Calculations on Ru_Cu in the outermost atomic layer of Cu(111) with rev-vdW-DF2 yield a z(Ru) − z(top atoms of clean surface) of -0.01 angstrom, an off-center displacement of Ru of 0.01 angstrom, a d_min(Ru–Cu) of 2.54 angstrom, a Bader charge on Ru of -0.20 e and a largest atomic displacement in the host lattice of 0.03 angstrom.
With B3LYP-D4/C-PCM, we obtain for the second intermediate in the aqueous cleavage of the Si-O bond of Si(OSiH3)(OH)F-OSiH3 (a cluster model of SiO2) by HF with H3O⁺ (3 further explicit waters, etchant at 1 mol/L, its parts already together, associative path; at this point: adduct) a Si(central)–O(leaving) bond length of 1.863 angstrom.
With scalar-relativistic CCSD(T), we obtain for a pair of neutral He and Hf atoms in vacuum (lowest-energy state found, zero impact parameter, as a function of c.m. collision energy) (remark: not checked against measurements) a r_min at 300 eV of 0.4669 angstrom, a r_min at 1000 eV of 0.2947 angstrom and a r_min at 3000 eV of 0.1816 angstrom.
Calculations on the etch step (*C)3SiH + HCl(g) → (*C)2SiHCl + *CH (HCl breaking the Si-C back bond) on 4H-SiC(0001), with one H on each top Si atom (0.98 nm² cell) with r²SCAN+rVV10 (remark: on the hexagonally stacked one of this polytype's two terraces) yield an out-of-plane dipole change per cell with the reaction products still adsorbed (relative to the surface before reaction, positive outwards) of -0.04 e Å.
Calculations on L10 TiAl(111) with one adsorbed N atom per cell (surface cell area 111 Å²) with r2SCAN meta-GGA (remark: not checked against measurements) yield a fraction of reflected electrons with conserved in-plane wavevector of 0.65 and a proportion of electrons scattered into another band on reflection of 0.04.
With PBE0-D3(BJ) on r²SCAN+rVV10 geometries, we obtain for the reaction Y-O + H2O → Y-OH + H-O of one molecule with one Y-O bond in amorphous Y2Si2O7 (at one 2.19 Å bond picked as typical, with the attacked Y bonded to 7 O, and the leaving O to 1 Si and 2 Y at angles of 108° and 141° to the bond) (remark: a learned potential made the glass) a computed zone-centre energy gap of the cell prior to the molecule's arrival of 6.71 eV and a computed zone-centre energy gap of the cell before the neighbouring molecule reacts of 6.76 eV.
With r²SCAN+rVV10, we obtain for the etch step (*Si)3Si• + SF4(g) → (*Si)3SiF + SF3(g) (the dangling bond taking F from SF4) on (111) surface of silicon with every outermost atom terminated by a single hydrogen atom (A_cell = 1.15 nm²) a vibrational zero-point correction to ΔE‡ with respect to the pre-reaction adsorption complex of -0.04 eV, a ZPE correction to ETS (referenced to the separated reactants) of -0.03 eV and a ZPE correction to E_ads (before reaction) of 0 eV.
Calculations on the elementary step SiH2CH3* → CH3* + SiH2* on NiSi(111) with mixed Ni/Si termination with rev-vdW-DF2 (remark: this method missed its lab check) yield an activation barrier relative to the adsorbed reactant of 0.87 eV.